LaIr2 (space group Fd-3m), r2SCAN structure by r2SCAN + SOC + Boltzmann transport with a constant mean free path (remark: not checked against measurements) -> transverse orbital magnetoresistance Δρ/ρ at Bλ = 100 T nm (averaged over three axes) 2.2 %, transverse orbital magnetoresistance Δρ/ρ at Bλ = 1000 T nm (averaged over three axes) 63 %, ordinary (orbital) longitudinal magnetoresistance averaged over three axes at a field–mean-free-path product of 100 T nm 0.67 %, ordinary (orbital) longitudinal magnetoresistance averaged over three axes at a field–mean-free-path product of 1000 T nm 11 %
CoSi2 (cobalt disilicide), B step edge (close-packed, triangular microfacet) on the (111) face, structure: fluorite (C1), reconstruction: none, terrace termination: full Si-Co-Si layer, step height: one layer, vicinal surface: (553), terrace width: 14.1 Å, edge termination: third lowest in PBEsol energy at mid-range μ, least coordinated atom: Co (CN 4), Si deficiency relative to bulk and terraces: 1 per period by LDA on rescaled PBEsol geometries (remark: such dipoles came out smaller than the few measured ones) -> step-induced dipole moment μ per edge repeat (μ > 0 lowers the work function) 0.394 D
vapor-phase Hf(SH)3 splitting into neutral Hf(SH)2 and SH fragments by r2SCAN-D4//ωB97X-D3(BJ) (remark: not checked against measurements) -> bond dissociation energy at 0 K 4.13 eV
the aqueous cleavage of the Si-C bond of SiF3-CH3 (a cluster model of a low-k organosilicate) by water, 4 further explicit waters, in pure water, associative path by ωB97M-V/SMD//B3LYP-D4 (remark: this method missed its lab check) -> ΔG of the product complex vs. separated reactants (25 °C) -58.5 kJ mol⁻¹